Calculated properties

At the HSE level, an interstitial molybdenum atom in zincblende gallium arsenide (space group F-43m, No. 216) (uncharged) (remark: from a small supercell, whose images affect the defect strongly) shows an on-site IFC of Mo (isotropic) of 11.6 eV/Å².